Computed values

r2SCAN run on CaGaO(BO₃) (Ccc2, orthorhombic) finished: heat of formation = -2.71 eV per atom
r²SCAN with spin–orbit coupling run on HgBeTe2 (I-42d) finished: Seebeck coefficient S of the undoped material at 600 K = -176 μV K⁻¹, Seebeck coefficient S of the undoped material at 900 K = -139 μV K⁻¹
PBEsol run on Nb7P4 (C2/m) finished: Eliashberg coupling constant λ = 0.54, relative contribution of the three lowest phonon branches to λ = 12 %, superconducting critical temperature Tc = 2.3 K, anisotropic superconducting transition temperature = 2.3 K, McMillan Tc = 2.5 K, superconducting transition temperature from the Allen–Dynes formula = 2.6 K
r²SCAN+U run on NiPtIrO₆ (P3̄1c, trigonal) (remark: may be too low, without LO-TO splitting) finished: highest phonon frequency ω_max = 662 cm⁻¹
HSE06 run on disodium selenite (Na₂SeO₃) (P2₁/c, monoclinic) finished: ion-clamped dielectric constant = 2.68, refractive index (RI) = 1.64, optical anisotropy Δn = 0.100, R (below Eg) = 0.058, electronic polarizability αe = 7.05 Å³ per formula unit
r²SCAN and r²SCAN+rVV10 run on C₅H₉N₂O₈Tb (C222₁, orthorhombic) finished: maximum polar-mode LO frequency ωLO = 3483 cm⁻¹
r2SCAN run on ScGe₂TaO₈ (I4̄m2, tetragonal) finished: peak electromechanical coupling k² of the shear thickness mode = 2.7 %, maximum effective transverse piezoelectric coefficient e31,f = 0.78 C/m², largest energy harvesting figure of merit e31,f²/ε = 4.1 GPa
HSE06 with spin–orbit coupling run on MgPtF₆ (R3̄, rhombohedral), electron carriers finished: 300 K Seebeck coefficient when doped to 1e+18 carriers per cubic centimeter = -762 μV K⁻¹, 300 K Seebeck coefficient when doped to 1e+19 carriers per cubic centimeter = -564 μV K⁻¹, 300 K Seebeck coefficient when doped to 1e+20 carriers per cubic centimeter = -366 μV K⁻¹, 300 K Seebeck coefficient when doped to 1e+21 carriers per cubic centimeter = -176 μV K⁻¹
r²SCAN with spin–orbit coupling run on cotunnite-type lead dibromide, holes finished: 900 K Seebeck coefficient when doped to 1e+18 carriers per cubic centimeter = 848 μV K⁻¹, 900 K Seebeck coefficient when doped to 1e+19 carriers per cubic centimeter = 649 μV K⁻¹, 900 K Seebeck coefficient when doped to 1e+20 carriers per cubic centimeter = 451 μV K⁻¹, 900 K Seebeck coefficient when doped to 1e+21 carriers per cubic centimeter = 252 μV K⁻¹
PBEsol with spin–orbit coupling run on Pd₅SnSi (P4/mmm, tetragonal) finished: Eliashberg coupling constant λ = 0.12, relative contribution of the three lowest phonon branches to λ = 35 %, superconducting critical temperature Tc = 0.00 K, anisotropic superconducting transition temperature = 0.00 K, γ (with electron-phonon mass enhancement) = 2.6 mJ/(K² mol of formula units), N(EF) for both spins = 0.14 per eV per atom
r²SCAN with spin–orbit coupling run on ordered Mg₂Sn₀.₅Ge₀.₅ (R3̄m, rhombohedral) (remark: The undoped crystal's own electrons and holes change the coefficient by 10 μV/K or more up to 10¹⁹ per cm³ at 300 K, up to 10¹⁹ at 600 K and up to 10²⁰ at 900 K, and the second set's often at heavier doping and lower temperature too. Those values, of which some even have their sign reversed, hang on the gap, and on giving electrons and holes the same relaxation time. r2SCAN usually makes a gap too narrow. HSE06 gives these bands a gap of 0.13 eV) finished: thermoelectric power of the undoped crystal at 300 K with density-of-states scattering = 57 μV K⁻¹, thermoelectric power of the undoped crystal at 600 K with density-of-states scattering = 4 μV K⁻¹, thermoelectric power of the undoped crystal at 900 K with density-of-states scattering = -16 μV K⁻¹
r2SCAN run on NiPdGe (P4/nmm, tetragonal) finished: Ni c-axis RMS displacement at 298 K = 0.077 Å, r.m.s. amplitude of thermal vibration of Ni transverse to the c-axis at T = 298 K = 0.072 Å, Pd c-axis RMS displacement at 298 K = 0.072 Å, r.m.s. amplitude of thermal vibration of Pd transverse to the c-axis at T = 298 K = 0.090 Å, Ge c-axis RMS displacement at 298 K = 0.066 Å, r.m.s. amplitude of thermal vibration of Ge transverse to the c-axis at T = 298 K = 0.078 Å